Simulation summary

Formula & Space group & Theory & Result & experiment \\
\hline
α-lithamide & - & GGA-PBE & theoretical density 1.16 g/cc; energy above the lowest-energy combination of other phases -74 meV/atom; cohesive energy (E$_{coh}$) 3.36 eV/atom & density 1.178 g/cm³ (290.65 K) \\
RaBiO$_{2}$I & Cmcm & HSE & computed E$_{gap}$ 3.9 eV & - \\